Calculated properties

OFR2 predicts that Zr2PtPdGa2 (P-6m2, No. 187) has a formation energy of -0.9 eV per atom.
SevenNet-0 (machine-learned potential) predicts that Fe6GaIn (P4/mmm, No. 123) (fixed Fe6GaAl cell) has an elastic constant C44 of 96.71 GPa and a Poisson's ratio (Hill average) of 0.356.
DFT-LDA gives NpCu4Al8 (I4/mmm, No. 139) a density of states within about 0.4 eV of the Fermi level of 0.705 states/eV per atom, a spin polarisation near the Fermi level of 58.86 % and a largest spin moment on one atom of 3.593 μB.
r2SCAN0 gives Ca4GeTe2S3 (C2, No. 5) a calculated band gap of 3.4 eV.
GLLB-SC predicts that strontium trisulfide (Aea2, No. 41) ((001)-plane biaxial strain: +2.4%, cell clamped out of plane) has an electron effective mass of 0.87 electron masses.
r²SCAN predicts that TaSi2C3 (P3m1, No. 156) (remark: doubtful: it includes the strain energy of another functional's geometry) has a formation energy of 0.5 eV per atom.
MACE-MPA-0 (machine-learned potential) gives NbRuCu (I4mm, No. 107) a formation energy of -0.1 eV per atom.
r2SCAN+D3(BJ)-ATM gives Rb2Li4UO6 (P-3m1, No. 164) (remark: doubtful) an electron effective mass of 8.36 electron masses.